## CsAgCu₂Cl₄ in I222
r²SCAN+rVV10 results
hole eff. mass (b direction): 1.5 m_0
c-axis hole effective mass: 2.1 m_0
m*h,a: 3.6 m_0

## Rb2NaAgSe2 in Ibam
r²SCAN+rVV10 results
c-axis hole effective mass: 0.88 m_0
m*h,a: 1.2 m_0
hole eff. mass (b direction): 17 m_0

## VHCl4 in C2/c
r²SCAN+U+rVV10 results
m* of holes at 19° from the c-axis: 2.1 m_0
mh* (19° from a*): 3.1 m_0

## Na2USnCl8 in P2/m
r²SCAN+U results
effective hole mass mh parallel to [101]: 0.39 m_0
hole eff. mass (b direction): 1.2 m_0

## KAcPo2 in R-3m
r²SCAN+rVV10 results
effective mass of holes in the a–b plane: 0.62 m_0
c-axis hole effective mass: 1.7 m_0

## C₁₄H₂₁NO₂S in P1
r²SCAN+rVV10 results
hole effective mass at 20° from the normal to the ac plane: 11 m_0
m* of holes at 13° from the c-axis: 31 m_0

## Ni(NO₃)₂·2H₂O in P2₁/c
r²SCAN+U+rVV10 results
m* of holes at 5° from the c-axis: 1.7 m_0
hole eff. mass (b direction): 4.3 m_0
mh* (5° from a*): 5.5 m_0

## CdIn₂F₈ in C2/m
r²SCAN results
mh* (7° from a*): 3.5 m_0
hole eff. mass (b direction): 7.3 m_0
m* of holes at 7° from the c-axis: 13 m_0

## SrNi2Ti2O7 in Fmm2
r²SCAN+U results
c-axis hole effective mass: 2.1 m_0
m*h,a: 2.6 m_0
hole eff. mass (b direction): 12 m_0

## Na₃Ag₃W₂O₆F₆ in R-3
r²SCAN results
effective mass of holes in the a–b plane: 4.4 m_0

## Sr₅PbS₆ in C2/m
r²SCAN+rVV10 results
effective mass of holes in a direction inclined at 12° to [10−1]: 2.6 m_0
effective mass of holes in a direction inclined at 12° to [101]: 3.5 m_0
hole eff. mass (b direction): 6.2 m_0

## Li3Nd2PmSe6 in C2/m
r²SCAN results
hole effective mass perpendicular to the ab plane: 0.34 m_0
m*h,a: 1.9 m_0
hole eff. mass (b direction): 1.9 m_0

## TlNiGaO₄ in Imma
r²SCAN+U results
m*h,a: 0.90 m_0
hole eff. mass (b direction): 15 m_0
c-axis hole effective mass: 28 m_0

## K₆Fe₂O₅ in Cm
r²SCAN+U results
effective mass of holes in a direction inclined at 5° to [101]: 45 m_0

## K₂PtTe₃O₁₂ in R-3m
r²SCAN results
effective mass of holes in the a–b plane: 4.6 m_0
c-axis hole effective mass: 1.8 m_0

## Ba2SrUO6 in P21/c
r²SCAN results
hole eff. mass (b direction): 2.9 m_0
mh at 10° to [100]: 3.1 m_0
mh at 10° to the (001) plane normal: 4.6 m_0